Calculated properties

LDA gives cubic Ti3InN (Pm-3m) (-1% (001) biaxial strain) a lowest Γ-point phonon frequency excluding acoustic modes (imaginary reported as negative) of 169.0 1/cm.

vdW-DF2 predicts that tetragonal ScAuAg2 (P4mm) has a mean atomic volume of 20.9 Å³ per atom.